Calculated properties

MgO in Fm-3m, complex formed by a gallium atom occupying a magnesium lattice site and hydrogen in an interstitial position, charge -2, C3v symmetry by HSE06 at r2SCAN's lattice => bond length H-Ga (at the defect, 78-site cell, one k-point) 1.700 Å